First-principles data

r2SCAN+rVV10 gives one adsorbed cobalt atom on a dimerized Si(100)-(2×1) surface whose dimer atoms each carry a single chlorine atom (remark: may depend on the cell and k-mesh; functionals disagree on its spin) a shortest distance to an Cl atom at the transition state of the lowest-barrier hop of 2.28 angstrom, a height above the topmost atom of the clean surface at the saddle point of the lowest-barrier hop of -0.73 angstrom, a Bader partial charge at the lowest-barrier hop's transition state of 0.52 e and an adatom spin moment magnitude (Hirshfeld) at the lowest-barrier hopping saddle point of 1.82 μB.